According to DFT-r2SCAN, Ag (Fm-3m, No. 225) ([211] tensile deformation with full transverse and shear relaxation) has a distance between the Ag-Ag neighbours that the load stretches most (at 0% tensile strain) of 2.903 Å, a distance between the Ag-Ag neighbours that the load stretches most (at 1% tensile strain) of 2.922 Å, a distance between the Ag-Ag neighbours that the load stretches most (at 2.5% tensile strain) of 2.950 Å, a distance between the Ag-Ag neighbours that the load stretches most (at 5% tensile strain) of 3.001 Å and a distance between the Ag-Ag neighbours that the load stretches most (at 7.5% tensile strain) of 3.053 Å.